AM05 gives CuRuHfSi2 in I-4m2, tetragonal a density of states within about 0.2 eV of the Fermi level of 0.649 states/eV per atom. SG4 gives SnHgAu2SeTe3 in Cm, monoclinic a density of states within about 0.2 eV of the Fermi level of 0.117 states/eV per atom. WC predicts that InCo in Pm-3m, cubic (on the lattice of RhIn) has a density of states within about 0.2 eV of the Fermi level of 0.913 states/eV per atom, a mean Fermi velocity of 3.543 10⁵ m/s, a spin polarisation near the Fermi level of -17.03 % and a largest spin moment on one atom of 0.667 μB. PBEsol+SOC gives AlGaAg2Zr2 in P-6m2, hexagonal a density of states within about 0.2 eV of the Fermi level of 0.842 states/eV per atom. HSE06 gives B2 MgLa in Pm-3m a density of states within about 0.2 eV of the Fermi level of 0.776 states/eV per atom and a mean Fermi velocity of 4.576 10⁵ m/s. r2SCAN+SOC gives manganese aluminum in Pm-3m, cubic a density of states within about 0.2 eV of the Fermi level of 0.523 states/eV per atom, a largest spin moment on one atom of 3.368 μB and a largest orbital moment on one atom, in size of 0.011 μB. Experimentally, MnAl (τ, P4/mmm) has an ordered moment of 1.94 μB (for Mn). r2SCAN+rVV10 predicts that AuMnF6 in R-3, rhombohedral has a density of states within about 0.2 eV of the Fermi level of 0.457 states/eV per atom, a spin polarisation near the Fermi level of 100 % and a largest spin moment on one atom of 2.690 μB. PBEsol gives ZnCdO2 in P4/mmm (+1.2% uniaxial strain along [001]) a density of states within about 0.2 eV of the Fermi level of 0.110 states/eV per atom, an energy relative to the unstrained cell of 0.653 meV/atom and a uniaxial stress, positive in tension of 1.485 GPa.